First-principles data

I10 Ru1 Y6 (P-1, #2), neutral Y self-interstitial (Yᵢ), 34-atom cell, from the pure elements | PBEsol | formation energy 0.3 eV